Q: What does DFT-r2SCAN give for monoclinic F8Sc2Sr [#12]?
A: The elastic constant C44 is 41.2 GPa, the elastic constant C55 is 61.4 GPa, the elastic constant C66 is 9.3 GPa, the elastic constant C15 is -4.6 GPa, the elastic constant C25 is -20.0 GPa and the elastic constant C35 is -17.5 GPa.

Q: What does DFT-r2SCAN give for tetragonal Ag7SnSr2 [#115]?
A: The elastic constant C11 is 60.7 GPa, the elastic constant C12 is 48.8 GPa, the elastic constant C13 is 59.1 GPa, the elastic constant C33 is 84.4 GPa, the elastic constant C44 is 14.9 GPa and the elastic constant C66 is 14.3 GPa.

Task: estimate the r2SCAN+rVV10 result for trigonal PdPt2Se6 [#162].
Answer: elastic constant C11 175 GPa, elastic constant C12 61.1 GPa, elastic constant C13 36.8 GPa, elastic constant C33 41.3 GPa, elastic constant C44 30.2 GPa and elastic constant C15 19.5 GPa

Task: estimate the r2SCAN+rVV10 result for monoclinic FInS4Sb2 [#12].
Answer: elastic constant C44 19.7 GPa, elastic constant C55 19.0 GPa, elastic constant C66 34.4 GPa, elastic constant C15 13.9 GPa, elastic constant C25 11.0 GPa and elastic constant C35 4.3 GPa

Task: estimate the DFT-r2SCAN result for tetragonal AgAu3Cu4 [#139].
Answer: elastic constant C11 196 GPa, elastic constant C12 112 GPa, elastic constant C13 143 GPa, elastic constant C33 157 GPa, elastic constant C44 69.1 GPa and elastic constant C66 24.2 GPa

Task: estimate the DFT-r2SCAN result for Cu8GeS6 [Pmn21].
Answer: elastic constant C11 123 GPa, elastic constant C12 57.0 GPa, elastic constant C13 68.6 GPa, elastic constant C22 87.7 GPa, elastic constant C23 51.2 GPa and elastic constant C33 82.8 GPa

Q: What does DFT-r2SCAN give for Sm2OS2 [P21/c]?
A: The elastic constant C11 is 144 GPa, the elastic constant C12 is 69.7 GPa, the elastic constant C13 is 52.7 GPa, the elastic constant C22 is 151 GPa, the elastic constant C23 is 76.1 GPa and the elastic constant C33 is 154 GPa.

Task: estimate the r2SCAN+U result for monoclinic AsO2V [#12].
Answer: elastic constant C44 45.5 GPa, elastic constant C55 38.3 GPa, elastic constant C66 45.7 GPa, elastic constant C15 6.2 GPa, elastic constant C25 -2.0 GPa and elastic constant C35 -9.6 GPa

Q: What does r2SCAN+rVV10 give for triclinic Bi2Rh?
A: The elastic constant C11 is 60.1 GPa, the elastic constant C12 is 29.4 GPa, the elastic constant C13 is 28.3 GPa, the elastic constant C22 is 106 GPa, the elastic constant C23 is 35.9 GPa and the elastic constant C33 is 110 GPa.

Q: What does DFT-r2SCAN give for PdPt5Zn6 [P2/m]?
A: The elastic constant C11 is 295 GPa, the elastic constant C12 is 140 GPa, the elastic constant C13 is 131 GPa, the elastic constant C22 is 316 GPa, the elastic constant C23 is 131 GPa and the elastic constant C33 is 309 GPa.

Task: estimate the r2SCAN+rVV10 result for BaSr4S5 [Immm].
Answer: elastic constant C11 94.2 GPa, elastic constant C12 18.0 GPa, elastic constant C13 44.4 GPa, elastic constant C22 120 GPa, elastic constant C23 18.4 GPa and elastic constant C33 95.3 GPa

Task: estimate the DFT-r2SCAN result for orthorhombic C2Ce2Re [#62].
Answer: elastic constant C11 202 GPa, elastic constant C12 47.2 GPa, elastic constant C13 84.1 GPa, elastic constant C22 234 GPa, elastic constant C23 51.2 GPa and elastic constant C33 173 GPa

Q: What does DFT-r2SCAN give for orthorhombic AgPdPtY [#47]?
A: The elastic constant C11 is 200 GPa, the elastic constant C12 is 129 GPa, the elastic constant C13 is 96.9 GPa, the elastic constant C22 is 190 GPa, the elastic constant C23 is 90.8 GPa and the elastic constant C33 is 179 GPa.

Q: What does DFT-r2SCAN give for ScZr2Bi [Cmcm]?
A: The elastic constant C11 is 111 GPa, the elastic constant C12 is 48.9 GPa, the elastic constant C13 is 71.7 GPa, the elastic constant C22 is 161 GPa, the elastic constant C23 is 50.7 GPa and the elastic constant C33 is 111 GPa.

Q: What does DFT-r2SCAN give for orthorhombic Cu4Sr3 [#63]?
A: The elastic constant C11 is 71.6 GPa, the elastic constant C12 is 30.6 GPa, the elastic constant C13 is 35.0 GPa, the elastic constant C22 is 55.9 GPa, the elastic constant C23 is 24.9 GPa and the elastic constant C33 is 52.1 GPa.

Task: estimate the r2SCAN+rVV10 result for orthorhombic Sb3Sn4Te [#65].
Answer: elastic constant C11 95.0 GPa, elastic constant C12 22.3 GPa, elastic constant C13 56.1 GPa, elastic constant C22 128 GPa, elastic constant C23 19.2 GPa and elastic constant C33 97.6 GPa

Q: What does r2SCAN+rVV10 give for C24H32Br2N4O6 [P-1]?
A: The elastic constant C11 is 26.1 GPa, the elastic constant C12 is 9.9 GPa, the elastic constant C13 is 12.1 GPa, the elastic constant C22 is 19.7 GPa, the elastic constant C23 is 9.5 GPa and the elastic constant C33 is 17.9 GPa.

Q: What does DFT-r2SCAN give for Pd3AgSb [P21/m]?
A: The elastic constant C46 is 14.7 GPa.

Q: What does DFT-r2SCAN give for monoclinic CuLa2O6Pt [#11]?
A: The elastic constant C46 is -5.5 GPa.

Q: What does r2SCAN+U give for sarcopside-type Ni3O8P2?
A: The elastic constant C44 is 75.1 GPa, the elastic constant C55 is 67.6 GPa, the elastic constant C66 is 58.8 GPa, the elastic constant C15 is -27.8 GPa, the elastic constant C25 is -16.6 GPa and the elastic constant C35 is -23.2 GPa.

Q: What does DFT-r2SCAN give for Pd2MnIn [Fm-3m]?
A: The elastic constant C11 is 149 GPa, the elastic constant C12 is 132 GPa and the elastic constant C44 is 73.8 GPa.

Q: What does DFT-r2SCAN give for monoclinic Ag5ScSe4 [#12]?
A: The elastic constant C11 is 121 GPa, the elastic constant C12 is 48.6 GPa, the elastic constant C13 is 58.8 GPa, the elastic constant C22 is 83.1 GPa, the elastic constant C23 is 43.2 GPa and the elastic constant C33 is 86.1 GPa.

Task: estimate the DFT-r2SCAN result for hexagonal Ir3Ru3V2 [#187].
Answer: elastic constant C11 560 GPa, elastic constant C12 202 GPa, elastic constant C13 197 GPa, elastic constant C33 612 GPa and elastic constant C44 156 GPa

Q: What does DFT-r2SCAN give for monoclinic CoCu4Ge2S7 [#5]?
A: The elastic constant C11 is 134 GPa, the elastic constant C12 is 67.1 GPa, the elastic constant C13 is 49.1 GPa, the elastic constant C22 is 115 GPa, the elastic constant C23 is 69.5 GPa and the elastic constant C33 is 129 GPa.